| Compound | System | Method | Remark | ε(+1/0) − E_VBM, a-Y2O3 [eV] | Trap level (+1/0) below E_C of a-Y2O3 [eV] | ε(+1/0) − E_VBM, a-SiO2 [eV] | Trap level (+1/0) below E_C of a-SiO2 [eV] |
|---|---|---|---|---|---|---|---|
| vacant O site near the boundary between non-crystalline Y2O3 and non-crystalline SiO2 | a-SiO2 side, 0.2 Å from interface 1, local coordination 2 Si + 1 Y | DFT-HSE06 | one site in one model; a metastable level; this method missed its lab check | 0.60 | 4.55 | 2.01 | 5.46 |